Relaxed structures from a DFT study of these cases:
- the reaction Al* + F* + iPrOH(g) → Al(OiPr)* + HF(g) at a top Al atom (originally bonded to 3 F and 3 O) on fluorinated α-Al2O3(0001), with 10.2 F per nm²
- the reaction Al(OiPr)* + 2 F* → Al vacancy + AlF2(OiPr)(g) at a top Al atom (originally bonded to 3 F and 3 O) on fluorinated α-Al2O3(0001), with 10.2 F per nm²
- the reaction Al* + 3 F* → Al vacancy + AlF3(g) at a top Al atom (originally bonded to 3 F and 3 O) on fluorinated α-Al2O3(0001), with 10.2 F per nm²
- the reaction Al* + 3 F* + iPrOH(g) → Al vacancy + AlF2(OiPr)(g) + HF(g) at a top Al atom (originally bonded to 3 F and 3 O) on fluorinated α-Al2O3(0001), with 10.2 F per nm²
- a top Al atom (originally bonded to 3 F and 3 O) carrying 1 OiPr (the surface has 1 F fewer) on fluorinated α-Al2O3(0001), with 10.2 F per nm²

They can include metastable forms and reference structures, such as a clean host or a free molecule. Learned potentials proposed many of the starting structures, and made any amorphous part.

A slab (Al56C3F27H7O71), relaxed in r2SCAN+rVV10 with the first 42 atoms held:
164
Lattice="12.5758 0 0 -6.2879 10.891 0 0 0 30" pbc="T T F"
F 8.126 1.446 6.001
F 3.639 3.002 6.001
F -0.848 4.56 6
F 7.23 6.113 6.001
F 2.74 7.672 6
F -1.755 9.225 6
F 6.331 10.783 6
Al 0.031 0.167 7.603
Al 8.114 1.724 7.604
Al 3.624 3.28 7.603
Al -0.867 4.836 7.604
Al 7.217 6.391 7.604
Al 2.726 7.947 7.604
Al -1.766 9.503 7.603
F 8.436 0.029 8.319
F 3.944 1.584 8.319
F -0.547 3.14 8.318
F 7.538 4.697 8.318
F 3.046 6.253 8.318
F -1.445 7.808 8.318
F 6.639 9.364 8.318
O 11.106 0.622 8.385
O 1.325 1.072 8.357
O 6.614 2.178 8.385
O 9.409 2.628 8.357
O 2.123 3.734 8.385
O 4.918 4.184 8.357
O -2.368 5.29 8.385
O 0.427 5.74 8.357
O 5.716 6.846 8.385
O -4.065 7.295 8.357
O 1.225 8.402 8.385
O 4.02 8.852 8.357
O -3.267 9.957 8.384
O -0.472 10.407 8.357
Al 5.508 1.033 9.221
Al 1.017 2.589 9.221
Al 9.102 4.145 9.221
Al 4.61 5.701 9.221
Al 0.118 7.257 9.221
Al -4.372 8.813 9.221
Al 3.712 10.369 9.221
Al 2.663 0.47 9.543
Al 10.747 2.026 9.543
Al 6.256 3.581 9.544
Al 1.764 5.137 9.543
Al -2.728 6.693 9.543
Al 5.358 8.249 9.543
Al 0.866 9.805 9.543
O 4.289 0.11 10.466
O 6.813 0.525 10.486
O 9.61 0.9 10.466
O -0.202 1.666 10.467
O 2.321 2.083 10.487
O 5.118 2.456 10.466
O 7.883 3.222 10.467
O 10.407 3.638 10.488
O 0.627 4.012 10.467
O 3.39 4.778 10.467
O 5.915 5.194 10.488
O 8.711 5.567 10.469
O -1.101 6.332 10.468
O 1.423 6.749 10.488
O 4.221 7.123 10.467
O 6.984 7.888 10.469
O -3.068 8.304 10.487
O -0.272 8.678 10.466
O 2.492 9.445 10.466
O 5.017 9.861 10.487
O -4.763 10.235 10.466
Al 0.015 0.01 11.294
Al 8.098 1.566 11.296
Al 3.609 3.122 11.296
Al -0.884 4.677 11.296
Al 7.2 6.232 11.298
Al 2.71 7.79 11.294
Al -1.782 9.346 11.295
Al 5.376 1.031 11.822
Al 0.886 2.587 11.821
Al 8.966 4.141 11.823
Al 4.478 5.698 11.821
Al -0.014 7.254 11.821
Al -4.506 8.808 11.82
Al 3.579 10.366 11.819
O 8.358 0.139 12.649
O 11.153 0.515 12.627
O 1.103 0.93 12.649
O 3.862 1.698 12.645
O 6.664 2.071 12.623
O 9.187 2.485 12.649
O 2.17 3.628 12.632
O 4.694 4.045 12.649
O -2.323 5.182 12.63
O 5.764 6.738 12.631
O 1.271 8.295 12.628
O 3.797 8.71 12.647
O -3.22 9.849 12.625
O -0.695 10.262 12.643
O -0.626 3.251 12.653
O 7.455 4.806 12.657
O 0.203 5.597 12.651
O 2.966 6.363 12.65
O 8.288 7.152 12.652
O -1.525 7.918 12.651
O 6.559 9.474 12.652
Al 2.733 0.572 13.576
Al 10.81 2.126 13.578
Al 6.315 3.676 13.589
Al 1.831 5.239 13.579
Al -2.661 6.795 13.58
Al 5.421 8.349 13.58
Al 0.931 9.908 13.578
Al 12.458 0.006 13.887
Al 7.963 1.56 13.89
Al 3.482 3.118 13.893
Al -1.016 4.674 13.89
Al 7.069 6.227 13.894
Al 2.577 7.787 13.887
Al -1.913 9.345 13.888
O 6.857 0.418 14.723
O 2.368 1.979 14.734
O 10.454 3.532 14.736
O 5.96 5.09 14.743
O 1.469 6.645 14.733
O -3.022 8.202 14.732
O 5.062 9.757 14.733
F 9.533 1.012 14.804
O -0.426 1.521 14.761
F 5.05 2.571 14.78
O 7.662 3.077 14.76
F 0.547 4.124 14.813
O 3.17 4.635 14.767
F 8.634 5.677 14.816
O -1.322 6.19 14.763
F 4.146 7.241 14.791
O 6.764 7.746 14.764
F -0.35 8.791 14.805
O 2.272 9.3 14.761
F -4.842 10.351 14.804
O -2.221 10.862 14.75
Al 5.367 0.854 15.548
Al 0.866 2.428 15.511
Al 8.952 3.977 15.519
Al 4.459 5.549 15.518
Al -0.031 7.1 15.514
Al -4.521 8.66 15.511
Al 3.561 10.208 15.517
F 0.859 2.668 17.124
F 8.937 4.213 17.131
F 4.435 5.897 17.111
F -0.048 7.354 17.123
F -4.524 8.945 17.116
F 3.556 10.476 17.123
O 5.438 1.054 17.188
H 3.66 3.061 17.235
H 3.669 0.789 18.206
C 4.204 2.867 18.166
H 5.101 3.49 18.194
C 4.578 1.401 18.273
H 3.547 3.172 18.982
H 5.573 0.029 19.6
C 5.298 1.083 19.567
H 6.207 1.682 19.645
H 4.66 1.303 20.423

A slab (Al56C3F27H7O71), relaxed in r2SCAN+rVV10 with the first 42 atoms held:
164
Lattice="12.5758 0 0 -6.2879 10.891 0 0 0 30" pbc="T T F"
F 8.126 1.446 6.001
F 3.639 3.002 6.001
F -0.848 4.56 6
F 7.23 6.113 6.001
F 2.74 7.672 6
F -1.755 9.225 6
F 6.331 10.783 6
Al 0.031 0.167 7.603
Al 8.114 1.724 7.604
Al 3.624 3.28 7.603
Al -0.867 4.836 7.604
Al 7.217 6.391 7.604
Al 2.726 7.947 7.604
Al -1.766 9.503 7.603
F 8.436 0.029 8.319
F 3.944 1.584 8.319
F -0.547 3.14 8.318
F 7.538 4.697 8.318
F 3.046 6.253 8.318
F -1.445 7.808 8.318
F 6.639 9.364 8.318
O 11.106 0.622 8.385
O 1.325 1.072 8.357
O 6.614 2.178 8.385
O 9.409 2.628 8.357
O 2.123 3.734 8.385
O 4.918 4.184 8.357
O -2.368 5.29 8.385
O 0.427 5.74 8.357
O 5.716 6.846 8.385
O -4.065 7.295 8.357
O 1.225 8.402 8.385
O 4.02 8.852 8.357
O -3.267 9.957 8.384
O -0.472 10.407 8.357
Al 5.508 1.033 9.221
Al 1.017 2.589 9.221
Al 9.102 4.145 9.221
Al 4.61 5.701 9.221
Al 0.118 7.257 9.221
Al -4.372 8.813 9.221
Al 3.712 10.369 9.221
Al 2.663 0.47 9.542
Al 10.747 2.026 9.542
Al 6.255 3.581 9.544
Al 1.765 5.137 9.542
Al -2.727 6.693 9.542
Al 5.358 8.249 9.542
Al 0.866 9.805 9.542
O 4.288 0.111 10.467
O 6.813 0.526 10.487
O 9.61 0.9 10.466
O -0.202 1.666 10.467
O 2.321 2.082 10.487
O 5.118 2.456 10.467
O 7.882 3.222 10.468
O 10.406 3.637 10.487
O 0.627 4.012 10.466
O 3.391 4.778 10.468
O 5.915 5.194 10.488
O 8.711 5.567 10.467
O -1.101 6.333 10.467
O 1.424 6.75 10.488
O 4.221 7.123 10.467
O 6.984 7.889 10.468
O -3.068 8.305 10.488
O -0.271 8.679 10.466
O 2.493 9.445 10.467
O 5.017 9.861 10.487
O -4.762 10.235 10.466
Al 0.015 0.01 11.293
Al 8.098 1.566 11.298
Al 3.608 3.122 11.297
Al -0.884 4.677 11.293
Al 7.201 6.233 11.297
Al 2.71 7.789 11.294
Al -1.782 9.346 11.296
Al 5.375 1.031 11.824
Al 0.886 2.586 11.82
Al 8.966 4.142 11.822
Al 4.478 5.698 11.82
Al -0.014 7.255 11.82
Al -4.504 8.81 11.82
Al 3.578 10.365 11.819
O 11.152 0.515 12.626
O 1.103 0.93 12.649
O 3.862 1.698 12.649
O 6.663 2.072 12.626
O 9.186 2.485 12.65
O -0.627 3.252 12.648
O 2.17 3.627 12.63
O 4.694 4.045 12.65
O -2.323 5.183 12.627
O 0.203 5.598 12.647
O 5.763 6.739 12.631
O 1.271 8.295 12.628
O 3.797 8.709 12.649
O -3.22 9.85 12.628
O -0.695 10.262 12.644
O 8.358 0.139 12.65
O 7.455 4.806 12.656
O 2.967 6.364 12.651
O 8.288 7.153 12.65
O -1.524 7.919 12.651
O 6.56 9.474 12.65
Al 2.733 0.571 13.584
Al 10.81 2.126 13.574
Al 6.315 3.677 13.588
Al 1.829 5.238 13.576
Al -2.661 6.796 13.578
Al 5.424 8.35 13.578
Al 0.93 9.908 13.579
Al 12.459 0.007 13.885
Al 7.96 1.559 13.894
Al 3.479 3.116 13.893
Al -1.017 4.675 13.885
Al 7.069 6.229 13.892
Al 2.576 7.787 13.888
Al -1.911 9.347 13.891
O 6.852 0.416 14.722
O 2.361 1.98 14.737
O 10.454 3.533 14.73
O 5.96 5.092 14.741
O 1.469 6.644 14.731
O -3.021 8.202 14.734
O 5.063 9.757 14.73
F 9.53 1.011 14.81
O -0.428 1.521 14.756
F 5.046 2.575 14.789
O 7.663 3.078 14.765
F 0.549 4.128 14.799
O 3.167 4.634 14.763
F 8.634 5.681 14.808
O -1.324 6.189 14.759
F 4.143 7.237 14.806
O 6.765 7.747 14.765
F -0.349 8.787 14.81
O 2.271 9.3 14.762
F -4.84 10.351 14.803
O -2.216 10.863 14.755
Al 0.857 2.434 15.508
Al 8.957 3.986 15.513
Al 4.456 5.545 15.514
Al -0.031 7.094 15.514
Al -4.519 8.659 15.514
Al 3.563 10.208 15.514
Al 5.366 0.86 15.561
F 0.789 2.711 17.113
F 8.963 4.258 17.12
F 4.428 5.811 17.122
F -0.041 7.324 17.126
F -4.528 8.946 17.118
F 3.573 10.457 17.123
O 5.426 1.03 17.2
H 3.631 3.055 17.298
H 6.123 3.614 17.479
H 3.004 1.605 18.108
C 3.726 2.419 18.186
C 5.138 1.881 18.3
H 7.184 2.561 18.43
C 6.179 2.98 18.371
H 3.461 3.032 19.048
H 5.208 1.259 19.199
H 6.018 3.622 19.238

A slab (Al56C3F27H7O71), relaxed in r2SCAN+rVV10 with the first 42 atoms held:
164
Lattice="12.5758 0 0 -6.2879 10.891 0 0 0 30" pbc="T T F"
F 8.126 1.446 6.001
F 3.639 3.002 6.001
F -0.848 4.56 6
F 7.23 6.113 6.001
F 2.74 7.672 6
F -1.755 9.225 6
F 6.331 10.783 6
Al 0.031 0.167 7.603
Al 8.114 1.724 7.604
Al 3.624 3.28 7.603
Al -0.867 4.836 7.604
Al 7.217 6.391 7.604
Al 2.726 7.947 7.604
Al -1.766 9.503 7.603
F 8.436 0.029 8.319
F 3.944 1.584 8.319
F -0.547 3.14 8.318
F 7.538 4.697 8.318
F 3.046 6.253 8.318
F -1.445 7.808 8.318
F 6.639 9.364 8.318
O 11.106 0.622 8.385
O 1.325 1.072 8.357
O 6.614 2.178 8.385
O 9.409 2.628 8.357
O 2.123 3.734 8.385
O 4.918 4.184 8.357
O -2.368 5.29 8.385
O 0.427 5.74 8.357
O 5.716 6.846 8.385
O -4.065 7.295 8.357
O 1.225 8.402 8.385
O 4.02 8.852 8.357
O -3.267 9.957 8.384
O -0.472 10.407 8.357
Al 5.508 1.033 9.221
Al 1.017 2.589 9.221
Al 9.102 4.145 9.221
Al 4.61 5.701 9.221
Al 0.118 7.257 9.221
Al -4.372 8.813 9.221
Al 3.712 10.369 9.221
Al 2.663 0.47 9.542
Al 10.747 2.026 9.542
Al 6.255 3.581 9.543
Al 1.764 5.137 9.543
Al -2.727 6.693 9.542
Al 5.357 8.249 9.542
Al 0.866 9.805 9.543
O 4.288 0.111 10.466
O 6.814 0.526 10.487
O 9.61 0.9 10.467
O -0.203 1.666 10.468
O 2.321 2.082 10.488
O 5.119 2.456 10.467
O 7.883 3.222 10.468
O 10.407 3.637 10.488
O 0.627 4.012 10.467
O 3.391 4.778 10.469
O 5.915 5.194 10.488
O 8.712 5.567 10.467
O -1.101 6.333 10.468
O 1.424 6.749 10.489
O 4.22 7.123 10.468
O 6.983 7.889 10.468
O -3.068 8.305 10.486
O -0.271 8.678 10.466
O 2.493 9.445 10.468
O 5.016 9.861 10.488
O -4.763 10.235 10.466
Al 0.015 0.011 11.294
Al 8.099 1.566 11.297
Al 3.608 3.121 11.298
Al -0.884 4.677 11.295
Al 7.201 6.233 11.295
Al 2.709 7.789 11.296
Al -1.782 9.346 11.294
Al 5.376 1.031 11.822
Al 0.886 2.586 11.821
Al 8.967 4.142 11.821
Al 4.477 5.697 11.821
Al -0.015 7.254 11.82
Al -4.506 8.809 11.819
Al 3.579 10.365 11.82
O 11.152 0.514 12.628
O 1.102 0.929 12.649
O 3.863 1.699 12.646
O 6.663 2.073 12.627
O 2.171 3.627 12.631
O -2.322 5.182 12.629
O 5.761 6.739 12.63
O 8.287 7.153 12.648
O 1.272 8.294 12.629
O -3.221 9.849 12.623
O -0.694 10.263 12.642
O 8.358 0.14 12.65
O 9.187 2.486 12.65
O -0.626 3.252 12.651
O 4.695 4.043 12.652
O 7.456 4.807 12.653
O 0.204 5.598 12.651
O 2.966 6.363 12.654
O -1.525 7.919 12.65
O 3.797 8.709 12.651
O 6.559 9.474 12.652
Al 2.732 0.572 13.577
Al 10.812 2.127 13.577
Al 6.317 3.678 13.586
Al 1.83 5.235 13.581
Al -2.662 6.796 13.578
Al 5.423 8.35 13.58
Al 0.929 9.908 13.577
Al 12.459 0.006 13.888
Al 7.962 1.562 13.892
Al 3.481 3.114 13.896
Al -1.015 4.676 13.889
Al 7.068 6.229 13.888
Al 2.577 7.784 13.89
Al -1.916 9.347 13.886
O 6.857 0.419 14.725
O 2.363 1.978 14.732
O 10.454 3.533 14.734
O 5.962 5.09 14.737
O 1.467 6.644 14.736
O -3.022 8.203 14.732
O 5.061 9.757 14.736
O -2.222 10.864 14.744
F 9.532 1.014 14.807
O -0.427 1.52 14.76
F 5.042 2.565 14.802
O 7.666 3.082 14.764
F 0.55 4.125 14.807
O 3.169 4.633 14.765
F 8.636 5.685 14.797
O -1.322 6.191 14.763
F 4.141 7.233 14.812
O 6.763 7.745 14.762
F -0.349 8.795 14.8
O 2.27 9.299 14.763
F -4.844 10.347 14.809
Al 0.864 2.426 15.515
Al 8.956 3.993 15.512
Al 4.461 5.537 15.517
Al -0.033 7.106 15.511
Al -4.521 8.654 15.515
Al 3.56 10.212 15.512
Al 5.359 0.85 15.555
F 0.826 2.686 17.122
F 8.965 4.311 17.111
F 4.452 5.788 17.127
F -0.045 7.39 17.116
F -4.538 8.907 17.124
F 3.528 10.482 17.12
O 5.279 1.021 17.199
H 7.899 1.585 17.353
C 7.301 1.82 18.239
H 6.959 2.855 18.172
C 6.118 0.878 18.348
H 0.194 10.734 18.374
H 7.96 1.73 19.103
H 4.429 0.463 19.614
C 5.281 1.142 19.581
H 4.907 2.168 19.568
H 5.877 0.999 20.483

A slab (Al56C3F27H7O71), relaxed in r2SCAN+rVV10 with the first 42 atoms held:
164
Lattice="12.5758 0 0 -6.2879 10.891 0 0 0 30" pbc="T T F"
F 8.126 1.446 6.001
F 3.639 3.002 6.001
F -0.848 4.56 6
F 7.23 6.113 6.001
F 2.74 7.672 6
F -1.755 9.225 6
F 6.331 10.783 6
Al 0.031 0.167 7.603
Al 8.114 1.724 7.604
Al 3.624 3.28 7.603
Al -0.867 4.836 7.604
Al 7.217 6.391 7.604
Al 2.726 7.947 7.604
Al -1.766 9.503 7.603
F 8.436 0.029 8.319
F 3.944 1.584 8.319
F -0.547 3.14 8.318
F 7.538 4.697 8.318
F 3.046 6.253 8.318
F -1.445 7.808 8.318
F 6.639 9.364 8.318
O 11.106 0.622 8.385
O 1.325 1.072 8.357
O 6.614 2.178 8.385
O 9.409 2.628 8.357
O 2.123 3.734 8.385
O 4.918 4.184 8.357
O -2.368 5.29 8.385
O 0.427 5.74 8.357
O 5.716 6.846 8.385
O -4.065 7.295 8.357
O 1.225 8.402 8.385
O 4.02 8.852 8.357
O -3.267 9.957 8.384
O -0.472 10.407 8.357
Al 5.508 1.033 9.221
Al 1.017 2.589 9.221
Al 9.102 4.145 9.221
Al 4.61 5.701 9.221
Al 0.118 7.257 9.221
Al -4.372 8.813 9.221
Al 3.712 10.369 9.221
Al 2.668 0.476 9.542
Al 10.751 2.03 9.536
Al 6.246 3.581 9.547
Al 1.768 5.135 9.547
Al -2.727 6.693 9.539
Al 5.358 8.246 9.54
Al 0.869 9.807 9.537
O 4.297 0.105 10.471
O 6.816 0.517 10.484
O 9.612 0.904 10.466
O -0.205 1.672 10.458
O 2.323 2.083 10.489
O 5.118 2.451 10.476
O 7.875 3.233 10.458
O 10.409 3.65 10.487
O 0.628 4.013 10.474
O 3.385 4.78 10.465
O 5.918 5.194 10.48
O 8.713 5.573 10.48
O -1.109 6.335 10.47
O 1.421 6.754 10.487
O 4.222 7.123 10.468
O 6.992 7.884 10.471
O -3.065 8.301 10.491
O -0.266 8.684 10.473
O 2.497 9.44 10.465
O 5.02 9.861 10.482
O -4.752 10.235 10.464
Al 0.026 0.018 11.277
Al 8.082 1.575 11.278
Al 3.603 3.124 11.333
Al -0.88 4.68 11.3
Al 7.185 6.226 11.304
Al 2.715 7.778 11.301
Al -1.78 9.35 11.285
Al 5.371 1.044 11.848
Al 0.9 2.602 11.834
Al 8.949 4.175 11.812
Al 4.459 5.69 11.827
Al 0.003 7.248 11.811
Al -4.49 8.797 11.816
Al 3.589 10.353 11.796
O 8.38 0.137 12.637
O 11.184 0.5 12.605
O 1.074 0.952 12.641
O 6.689 2.04 12.637
O 9.183 2.526 12.597
O 4.694 4.057 12.621
O 0.194 5.608 12.627
O 5.768 6.733 12.618
O -1.499 7.924 12.65
O 1.283 8.3 12.63
O 3.799 8.705 12.64
O 6.573 9.463 12.62
O -3.194 9.844 12.616
O 3.856 1.668 12.659
O -0.632 3.227 12.663
O 2.187 3.609 12.652
O 7.454 4.805 12.689
O -2.332 5.155 12.697
O 2.955 6.361 12.667
O 8.313 7.135 12.67
O -0.678 10.282 12.7
Al 10.754 2.079 13.442
Al 0.963 9.888 13.534
Al 2.675 0.548 13.557
Al 6.246 3.649 13.634
Al -2.625 6.811 13.576
Al 5.437 8.333 13.551
Al 1.812 5.203 13.657
Al 8.045 1.582 13.875
Al -0.928 4.667 13.913
Al 7.071 6.233 13.898
Al 2.602 7.789 13.901
Al -1.877 9.334 13.877
Al 6.206 10.843 13.876
Al 3.504 3.094 13.962
F 6.989 0.392 14.696
O 9.632 1.171 14.748
F 5.075 2.724 14.718
O 7.637 3.077 14.741
F 0.589 4.281 14.739
O 6.786 7.771 14.727
O -3.008 8.228 14.728
O 5.056 9.72 14.685
F -2.251 10.806 14.727
O 2.446 1.931 14.772
O 10.545 3.475 14.803
O 3.187 4.653 14.78
O 5.982 5.13 14.765
O -1.327 6.195 14.776
O 1.479 6.698 14.751
F 4.154 7.242 14.812
F -0.331 8.834 14.817
O 2.292 9.335 14.781
O -4.837 10.511 14.859
O -0.415 1.422 14.963
F 8.629 5.612 15.019
Al 8.941 3.923 15.421
Al -4.539 8.794 15.446
Al 3.588 10.361 15.365
Al 4.47 5.547 15.52
Al -0.028 7.111 15.515
Al 1.218 1.279 15.786
Al 10.782 1.979 16.169
O 10.319 0.318 16.885
F 9.313 3.066 16.875
F 4.469 5.849 17.133
F -0.05 7.381 17.128
H 4.903 8.672 17.118
F -4.594 8.778 17.091
F -0.697 2.673 17.219
F 1.41 1.006 17.386
H 3.305 8.859 17.914
C 4.375 9.09 17.979
C 4.599 10.581 18.097
H 5.669 10.808 18.087
H 4.766 8.57 18.854
H 9.156 0.101 19.306
C 10.227 0.316 19.299
H 10.377 1.396 19.303
H 4.381 10.803 20.21

A slab (Al56C3F27H7O71), relaxed in r2SCAN+rVV10 with the first 42 atoms held:
164
Lattice="12.5758 0 0 -6.2879 10.891 0 0 0 30" pbc="T T F"
F 8.126 1.446 6.001
F 3.639 3.002 6.001
F -0.848 4.56 6
F 7.23 6.113 6.001
F 2.74 7.672 6
F -1.755 9.225 6
F 6.331 10.783 6
Al 0.031 0.167 7.603
Al 8.114 1.724 7.604
Al 3.624 3.28 7.603
Al -0.867 4.836 7.604
Al 7.217 6.391 7.604
Al 2.726 7.947 7.604
Al -1.766 9.503 7.603
F 8.436 0.029 8.319
F 3.944 1.584 8.319
F -0.547 3.14 8.318
F 7.538 4.697 8.318
F 3.046 6.253 8.318
F -1.445 7.808 8.318
F 6.639 9.364 8.318
O 11.106 0.622 8.385
O 1.325 1.072 8.357
O 6.614 2.178 8.385
O 9.409 2.628 8.357
O 2.123 3.734 8.385
O 4.918 4.184 8.357
O -2.368 5.29 8.385
O 0.427 5.74 8.357
O 5.716 6.846 8.385
O -4.065 7.295 8.357
O 1.225 8.402 8.385
O 4.02 8.852 8.357
O -3.267 9.957 8.384
O -0.472 10.407 8.357
Al 5.508 1.033 9.221
Al 1.017 2.589 9.221
Al 9.102 4.145 9.221
Al 4.61 5.701 9.221
Al 0.118 7.257 9.221
Al -4.372 8.813 9.221
Al 3.712 10.369 9.221
Al 2.673 0.477 9.54
Al 10.749 2.033 9.534
Al 6.25 3.583 9.549
Al -2.727 6.693 9.54
Al 5.358 8.244 9.537
Al 0.867 9.806 9.54
Al 1.765 5.133 9.551
O 4.299 0.106 10.473
O 6.815 0.521 10.491
O 9.613 0.903 10.467
O -0.203 1.672 10.46
O 2.325 2.084 10.492
O 5.125 2.452 10.48
O 7.877 3.228 10.457
O 10.413 3.644 10.484
O 0.625 4.012 10.482
O 3.385 4.777 10.467
O 5.915 5.197 10.474
O 8.714 5.572 10.474
O -1.108 6.338 10.471
O 1.419 6.751 10.486
O 4.22 7.123 10.466
O 6.988 7.891 10.459
O -3.062 8.308 10.485
O -0.267 8.684 10.477
O 2.495 9.439 10.463
O 5.019 9.86 10.48
O -4.75 10.241 10.463
Al 0.027 0.016 11.262
Al 8.087 1.576 11.287
Al 3.611 3.125 11.332
Al -0.891 4.687 11.317
Al 7.185 6.23 11.3
Al 2.711 7.771 11.294
Al -1.779 9.348 11.289
Al 0.904 2.61 11.832
Al 8.944 4.183 11.817
Al 4.466 5.686 11.829
Al -0.011 7.24 11.824
Al -4.484 8.797 11.807
Al 3.583 10.348 11.79
Al 5.387 1.048 11.852
O 8.379 0.139 12.633
O 11.186 0.499 12.594
O 9.179 2.529 12.597
O 4.702 4.055 12.631
O 0.199 5.599 12.639
O 5.771 6.735 12.614
O 8.305 7.156 12.631
O 1.279 8.295 12.628
O 3.797 8.704 12.638
O 6.58 9.469 12.615
O -3.198 9.85 12.619
O 1.079 0.959 12.656
O 3.871 1.672 12.659
O 6.699 2.05 12.665
O -0.632 3.223 12.678
O 2.192 3.602 12.662
O 7.436 4.803 12.652
O -2.305 5.139 12.672
O 2.955 6.354 12.664
O -1.517 7.912 12.666
O -0.678 10.281 12.705
Al 10.739 2.089 13.391
Al 2.701 0.555 13.541
Al 5.446 8.318 13.536
Al 0.965 9.893 13.524
Al -2.669 6.776 13.621
Al 6.293 3.668 13.669
Al 1.807 5.193 13.66
Al 6.205 10.837 13.847
Al 8.044 1.617 13.903
Al -0.957 4.654 13.944
Al 7.109 6.238 13.891
Al 2.596 7.767 13.886
Al -1.881 9.317 13.879
Al 3.544 3.112 13.953
F 7.006 0.391 14.704
O 9.631 1.098 14.708
F 5.105 2.735 14.731
F 8.706 5.693 14.687
O 6.794 7.781 14.724
O -3.02 8.246 14.747
O 5.075 9.71 14.667
F -2.253 10.801 14.725
O 2.494 1.937 14.783
O 7.718 3.11 14.802
F 0.58 4.26 14.758
O 3.198 4.655 14.784
O 6.003 5.147 14.763
O -1.319 6.193 14.788
O 1.481 6.683 14.752
F 4.16 7.246 14.801
F -0.336 8.831 14.828
O 2.276 9.304 14.778
O -0.441 1.467 14.931
O 10.52 3.468 14.897
O -4.859 10.553 14.894
Al 3.59 10.288 15.332
Al 4.49 5.552 15.517
Al -0.024 7.115 15.511
Al -4.548 8.802 15.457
Al 1.201 1.326 15.704
Al 8.899 4.015 15.736
Al 10.69 1.86 15.997
O 10.438 0.235 16.829
F 9.576 2.738 16.989
F 8.53 4.999 17.011
F 4.435 5.877 17.124
F -0.014 7.369 17.129
H 4.285 8.484 17.131
F -4.631 8.991 17.098
F 0.772 1.64 17.272
H 5.839 10.313 17.719
C 4.13 9.062 18.05
C 4.779 10.423 17.964
H 3.06 9.145 18.257
H 4.589 8.467 18.839
H 11.374 1.351 19.081
C 10.892 0.379 19.198
H 9.834 0.529 19.416
H 5.071 10.773 20.05
